| compound | system | method | remark | result |
|---|---|---|---|---|
| In-Ga-O in the amorphous phase (In:Ga at. ratio 1:1) | O atom (neighbours In at 2.17 Å (which has 5 O), In at 2.20 Å (5 O), In at 2.31 Å (7 O), In at 2.33 Å (6 O); 3.06 Å from the defect) at an O vacancy (charge +1; the missing O was bonded to 3 In and 1 Ga; nearest metals In at 2.1 Å, In at 2.2 Å, In at 2.5 Å, Ga at 3.2 Å and Ga at 3.2 Å) | HSE06 on r2SCAN geometries | a learned potential made the glass; this form is never the stable one in HSE06 | net s spin on the atom (in its PAW sphere) 0.006 electrons; net p spin on the atom (in its PAW sphere) 0.031 electrons |
| a-InGaZnO (In:Ga:Zn = 2:3:1) | Ga atom (neighbours O at 1.82, 1.84 and 1.84 Å; nearest metal Ga at 3.16 Å; 1.8 Å from the defect) with the most spin in its sphere at an O vacancy (charge +1; the missing O was bonded to 1 In and 2 Ga; nearest metals Ga at 1.8 Å, In at 2.1 Å, Ga at 2.6 Å, Ga at 3.4 Å and Ga at 3.7 Å) | HSE06 on r2SCAN geometries | a learned potential made the glass; this form is never the stable one in HSE06 | net s spin on the atom (in its PAW sphere) 0.049 electrons; net p spin on the atom (in its PAW sphere) 0.069 electrons; net d spin on the atom (in its PAW sphere) 0.012 electrons |
| a-InGaZnO (In:Ga:Zn = 1:2:1) | O atom (neighbours Zn at 1.93 Å (which has 4 O), Ga at 1.99 Å (5 O), In at 2.15 Å (5 O), In at 2.21 Å (4 O); 3.57 Å from the defect) at an O vacancy holding one H (charge 0; as H on metal; the missing O was bonded to 1 In and 2 Ga; nearest metals Ga at 1.9 Å, In at 2.6 Å, Ga at 2.7 Å, In at 3.0 Å and In at 3.6 Å) | LAK on r2SCAN geometries | a learned potential made the glass; this form is never the stable one in HSE06 | net s spin on the atom (in its PAW sphere) 0.006 electrons; net p spin on the atom (in its PAW sphere) 0.055 electrons |
| amorphous InGaZnO4 of low density (5.53 g/cm³) | Zn atom (neighbours O at 1.91, 1.92 and 2.01 Å; H at 1.77 Å; nearest metal Zn at 3.13 Å; 1.77 Å from the defect) at an O vacancy holding two H (charge +1; as two H on metals; the missing O was bonded to 1 Ga and 2 Zn; nearest metals Zn at 1.8 Å, Ga at 2.2 Å, Zn at 2.5 Å, Zn at 3.3 Å and Ga at 3.7 Å) | LAK on r2SCAN geometries | a learned potential made the glass; the structure isn't a minimum in HSE06; this form is never the stable one in HSE06 | net s spin on the atom (in its PAW sphere) -0.007 electrons; net p spin on the atom (in its PAW sphere) 0.010 electrons; net d spin on the atom (in its PAW sphere) 0.050 electrons |
| In-Ga-O in the amorphous phase (In:Ga at. ratio 1:2) | In atom (neighbours O at 2.09, 2.14, 2.18, 2.28 and 2.42 Å; nearest metal In at 3.13 Å; 2.01 Å from the defect) at an O vacancy (charge +1; the missing O was bonded to 2 In and 1 Ga; nearest metals Ga at 1.7 Å, In at 2.0 Å, In at 2.3 Å, Ga at 3.4 Å and Ga at 3.4 Å) | HSE06 on r2SCAN geometries | a learned potential made the glass; this form is never the stable one in HSE06 | net s spin on the atom (in its PAW sphere) 0.049 electrons; net p spin on the atom (in its PAW sphere) 0.029 electrons; net d spin on the atom (in its PAW sphere) 0.009 electrons |
| a-InGaZnO (In:Ga:Zn = 1:3:2) | In atom (neighbours O at 2.10, 2.11, 2.17, 2.17, 2.26 and 2.29 Å; nearest metal Ga at 2.93 Å; 5.03 Å from the defect) at an O vacancy holding one H (charge 0; as H on metal; the missing O was bonded to 1 In, 1 Ga and 1 Zn; nearest metals Zn at 1.8 Å, Ga at 1.8 Å, In at 2.5 Å, Ga at 3.1 Å and Zn at 3.2 Å) | HSE06 on r2SCAN geometries | a learned potential made the glass; this form is never the stable one in HSE06 | net s spin on the atom (in its PAW sphere) 0.003 electrons; net p spin on the atom (in its PAW sphere) 0.002 electrons; net d spin on the atom (in its PAW sphere) 0.001 electrons |
| a-InGaZnO (In:Ga:Zn = 2:1:1) | Ga atom (neighbours O at 1.84, 1.86 and 1.95 Å; nearest metal Zn at 2.83 Å; 1.81 Å from the defect) with the most spin in its sphere at an O vacancy (charge +1; the missing O was bonded to 1 Ga and 2 Zn; nearest metals Ga at 1.8 Å, Zn at 2.0 Å, Zn at 2.8 Å, Zn at 3.0 Å and Zn at 3.3 Å) | HSE06 on r2SCAN geometries | a learned potential made the glass; this form is never the stable one in HSE06 | net s spin on the atom (in its PAW sphere) 0.121 electrons; net p spin on the atom (in its PAW sphere) 0.125 electrons; net d spin on the atom (in its PAW sphere) 0.007 electrons |
| Ga-Zn-O in the amorphous phase (Ga:Zn at. ratio 1:1) | Zn atom (neighbours O at 1.84, 1.91 and 2.05 Å; nearest metal Zn at 2.87 Å; 2.02 Å from the defect) at an O vacancy (charge +1; the missing O was bonded to 2 Ga and 2 Zn; nearest metals Ga at 1.7 Å, Zn at 2.0 Å, Ga at 2.5 Å, Zn at 2.7 Å and Zn at 2.9 Å) | LAK on r2SCAN geometries | a learned potential made the glass; this form is never the stable one in HSE06 | net s spin on the atom (in its PAW sphere) 0.012 electrons; net p spin on the atom (in its PAW sphere) 0.027 electrons; net d spin on the atom (in its PAW sphere) 0.015 electrons |
| amorphous In-Ga-Zn oxide (In:Ga:Zn = 1:4:1) | In atom (neighbours O at 2.01, 2.11, 2.22, 2.34 and 2.37 Å; nearest metal Ga at 2.94 Å; 2.32 Å from the defect) at an O vacancy (charge +1; the missing O was bonded to 3 In and 1 Ga; nearest metals Ga at 1.9 Å, In at 2.3 Å, In at 2.6 Å, In at 2.6 Å and Ga at 3.2 Å) | r²SCAN | a learned potential made the glass; this form is never the stable one in HSE06 | net s spin on the atom (in its PAW sphere) 0.024 electrons; net p spin on the atom (in its PAW sphere) 0.013 electrons; net d spin on the atom (in its PAW sphere) 0.005 electrons |
| am-Ga2O3 | Ga atom (neighbours O at 1.86, 1.91, 1.91 and 1.92 Å; nearest metal Ga at 2.82 Å; 1.78 Å from the defect) at an O vacancy holding one H (charge 0; as H on metal; the missing O was bonded to 3 Ga; nearest metals Ga at 1.4 Å, Ga at 1.8 Å, Ga at 2.6 Å, Ga at 3.4 Å and Ga at 3.5 Å) | LAK on r2SCAN geometries | a learned potential made the glass; this form is never the stable one in HSE06 | net s spin on the atom (in its PAW sphere) 0.017 electrons; net p spin on the atom (in its PAW sphere) 0.030 electrons; net d spin on the atom (in its PAW sphere) 0.019 electrons |
| a-InGaZnO (In:Ga:Zn = 5:1:6) | O atom (neighbours In at 2.05 Å (which has 3 O), In at 2.08 Å (5 O), In at 2.22 Å (6 O); 3.63 Å from the defect) at an O vacancy (charge +1; the missing O was bonded to 2 In and 2 Zn; nearest metals In at 2.0 Å, Zn at 2.1 Å, In at 2.2 Å, Zn at 2.6 Å and Ga at 3.6 Å) | HSE06 on r2SCAN geometries | a learned potential made the glass; this form is never the stable one in HSE06 | net s spin on the atom (in its PAW sphere) 0.004 electrons; net p spin on the atom (in its PAW sphere) 0.063 electrons |
| a-InGaZnO (In:Ga:Zn = 3:1:2) | H atom (neighbours In at 1.84 Å (which has 4 O), In at 2.25 Å (3 O); nearest O at 2.70 and 2.95 Å) at an O vacancy holding one H (charge 0; as H on metal; the missing O was bonded to 3 In; nearest metals In at 2.0 Å, In at 2.2 Å, In at 2.4 Å, Zn at 3.4 Å and Zn at 3.5 Å) | r²SCAN | a learned potential made the glass; it may ionize in a larger cell; this form is never the stable one in HSE06 | net s spin on the atom (in its PAW sphere) 0.016 electrons |
| a-InGaZnO (In:Ga:Zn = 2:1:2) | In atom (neighbours O at 2.06, 2.11, 2.12, 2.14 and 2.18 Å; nearest metal Zn at 3.00 Å; 4.64 Å from the defect) at an O vacancy (charge +1; the missing O was bonded to 3 In and 1 Zn; nearest metals In at 2.0 Å, Zn at 2.1 Å, In at 2.2 Å, In at 2.6 Å and Zn at 3.6 Å) | HSE06 on r2SCAN geometries | a learned potential made the glass; this form is never the stable one in HSE06 | net s spin on the atom (in its PAW sphere) 0.003 electrons; net p spin on the atom (in its PAW sphere) 0.003 electrons; net d spin on the atom (in its PAW sphere) 0.001 electrons |
| In-Zn-O in the amorphous phase (In:Zn at. ratio 1:1) | Zn atom (neighbours O at 1.97, 1.98, 2.04, 2.06 and 2.15 Å; nearest metal Zn at 2.81 Å; 3.72 Å from the defect) at interstitial H (charge 0; as H on metal; nearest metals Zn at 1.8 Å, Zn at 1.8 Å, In at 3.6 Å, In at 3.6 Å and Zn at 3.6 Å) | HSE06 on r2SCAN geometries | a learned potential made the glass; this form is never the stable one in HSE06 | net s spin on the atom (in its PAW sphere) -0.001 electrons; net p spin on the atom (in its PAW sphere) 0.000 electrons; net d spin on the atom (in its PAW sphere) 0.003 electrons |
| a-InGaZnO (In:Ga:Zn = 1:1:4) | Zn atom (neighbours O at 1.88, 1.97, 2.03 and 2.17 Å; H at 1.83 Å; nearest metal Zn at 2.84 Å; 1.83 Å from the defect) at interstitial H (charge 0; as H on metal; nearest metals Zn at 1.8 Å, Zn at 2.1 Å, Ga at 2.4 Å, Zn at 2.4 Å and Zn at 2.9 Å) | LAK on r2SCAN geometries | a learned potential made the glass; this form is never the stable one in HSE06 | net s spin on the atom (in its PAW sphere) -0.009 electrons; net p spin on the atom (in its PAW sphere) -0.001 electrons; net d spin on the atom (in its PAW sphere) 0.065 electrons |
| a-InGaZnO (In:Ga:Zn = 3:2:1) | In atom (neighbours O at 2.08, 2.12, 2.13 and 2.22 Å; nearest metal Ga at 2.95 Å; 5.17 Å from the defect) at an O vacancy (charge +1; the missing O was bonded to 1 In, 1 Ga and 1 Zn; nearest metals Zn at 2.1 Å, In at 2.4 Å, Ga at 2.4 Å, Ga at 2.6 Å and Zn at 3.2 Å) | HSE06 on r2SCAN geometries | a learned potential made the glass; this form is never the stable one in HSE06 | net s spin on the atom (in its PAW sphere) 0.048 electrons; net p spin on the atom (in its PAW sphere) 0.048 electrons; net d spin on the atom (in its PAW sphere) 0.016 electrons |
| a-InGaZnO (In:Ga:Zn = 1:1:2) | Ga atom (neighbours O at 1.83, 1.84, 1.87 and 1.95 Å; nearest metal Zn at 2.81 Å; 4.54 Å from the defect) at an O vacancy (charge +1; the missing O was bonded to 1 In, 1 Ga and 2 Zn; nearest metals Ga at 1.9 Å, Zn at 1.9 Å, In at 2.1 Å, Zn at 2.4 Å and In at 3.3 Å) | r²SCAN | a learned potential made the glass; it may ionize in a larger cell; this form is never the stable one in HSE06 | net s spin on the atom (in its PAW sphere) 0.006 electrons; net p spin on the atom (in its PAW sphere) 0.004 electrons; net d spin on the atom (in its PAW sphere) 0.000 electrons |
| Ga-Zn-O in the amorphous phase (Ga:Zn at. ratio 5:1) | Ga atom (neighbours O at 1.83, 1.90, 2.06 and 2.10 Å; nearest metal Ga at 2.76 Å; 1.48 Å from the defect) with the most spin in its sphere at an O vacancy (charge +1; the missing O was bonded to 3 Ga; nearest metals Ga at 1.5 Å, Ga at 1.9 Å, Ga at 2.2 Å, Ga at 3.2 Å and Ga at 3.6 Å) | r²SCAN | a learned potential made the glass; this form is never the stable one in HSE06 | net s spin on the atom (in its PAW sphere) 0.077 electrons; net p spin on the atom (in its PAW sphere) 0.068 electrons; net d spin on the atom (in its PAW sphere) 0.010 electrons |
| In-Zn-O in the amorphous phase (In:Zn at. ratio 1:5) | O atom (neighbours Zn at 1.95 Å (which has 4 O), Zn at 1.98 Å (4 O), Zn at 2.03 Å (4 O), Zn at 2.06 Å (4 O); H at 2.18 Å; 2.18 Å from the defect) at interstitial H (charge 0; as H on metal; nearest metals Zn at 1.7 Å, Zn at 1.7 Å, Zn at 2.6 Å, Zn at 2.8 Å and Zn at 2.9 Å) | r²SCAN | a learned potential made the glass; this form is never the stable one in HSE06 | net s spin on the atom (in its PAW sphere) 0.005 electrons; net p spin on the atom (in its PAW sphere) 0.111 electrons |
| In-Ga-O in the amorphous phase (In:Ga at. ratio 2:1) | Ga atom (neighbours O at 1.81, 1.82 and 1.84 Å; nearest metal In at 3.20 Å; 1.93 Å from the defect) with the most spin in its sphere at an O vacancy (charge +1; the missing O was bonded to 2 In and 1 Ga; nearest metals Ga at 1.9 Å, In at 2.0 Å, In at 2.7 Å, In at 3.3 Å and In at 3.5 Å) | LAK on r2SCAN geometries | a learned potential made the glass; it may ionize in a larger cell; this form is never the stable one in HSE06 | net s spin on the atom (in its PAW sphere) 0.061 electrons; net p spin on the atom (in its PAW sphere) 0.080 electrons; net d spin on the atom (in its PAW sphere) 0.009 electrons |
| In-Ga-O in the amorphous phase (In:Ga at. ratio 1:5) | Ga atom (neighbours O at 1.85, 1.85, 1.88 and 1.90 Å; nearest metal Ga at 3.00 Å; 2.34 Å from the defect) at an O vacancy holding one H (charge 0; as H on metal; the missing O was bonded to 1 In and 3 Ga; nearest metals Ga at 1.9 Å, Ga at 2.1 Å, In at 2.3 Å, Ga at 2.3 Å and In at 3.5 Å) | r²SCAN | a learned potential made the glass; it may ionize in a larger cell; this form is never the stable one in HSE06 | net s spin on the atom (in its PAW sphere) 0.004 electrons; net p spin on the atom (in its PAW sphere) 0.005 electrons; net d spin on the atom (in its PAW sphere) 0.003 electrons |
| Ga-Zn-O in the amorphous phase (Ga:Zn at. ratio 1:5) | O atom (neighbours Zn at 1.85 Å (which has 3 O), Zn at 1.89 Å (4 O), Zn at 1.89 Å (4 O); 3.14 Å from the defect) at interstitial H (charge 0; as H on metal; nearest metals Zn at 1.7 Å, Zn at 1.8 Å, Zn at 3.1 Å, Zn at 3.3 Å and Ga at 3.3 Å) | r²SCAN | a learned potential made the glass; the structure isn't a minimum in HSE06; this form is never the stable one in HSE06 | net s spin on the atom (in its PAW sphere) 0.002 electrons; net p spin on the atom (in its PAW sphere) 0.069 electrons |
| a-InGaZnO (In:Ga:Zn = 2:2:1) | Zn atom (neighbours O at 1.98, 2.00, 2.01 and 2.19 Å; H at 1.66 Å; nearest metal Ga at 3.02 Å; 1.66 Å from the defect) at interstitial H (charge 0; as H on metal; nearest metals Zn at 1.7 Å, Ga at 1.9 Å, In at 2.9 Å, Ga at 3.1 Å and In at 3.1 Å) | LAK on r2SCAN geometries | a learned potential made the glass; the structure isn't a minimum in HSE06; this form is never the stable one in HSE06 | net s spin on the atom (in its PAW sphere) -0.005 electrons; net p spin on the atom (in its PAW sphere) 0.006 electrons; net d spin on the atom (in its PAW sphere) 0.092 electrons |
| a-InGaZnO (In:Ga:Zn = 4:2:3) | In atom (neighbours O at 2.13, 2.20, 2.21, 2.26, 2.26 and 2.33 Å; nearest metal Zn at 3.10 Å; 4.94 Å from the defect) at an O vacancy (charge +1; the missing O was bonded to 3 In and 1 Zn; nearest metals Zn at 2.0 Å, In at 2.1 Å, In at 2.5 Å, In at 3.0 Å and Zn at 3.6 Å) | LAK on r2SCAN geometries | a learned potential made the glass; it may ionize in a larger cell; this form is never the stable one in HSE06 | net s spin on the atom (in its PAW sphere) 0.006 electrons; net p spin on the atom (in its PAW sphere) 0.003 electrons; net d spin on the atom (in its PAW sphere) 0.001 electrons |